Calculated properties

## Ni/CdSe (10-10) metal-semiconductor junction
r2SCAN with HSE06 band edges results
remark: this method failed a lab check: a barrier's change between two contacts on one III–V crystal; this method failed a lab check: a barrier's change between two nitrides or other such compounds on Si or Ge
electron injection barrier: -0.08 eV
hole injection barrier: 1.49 eV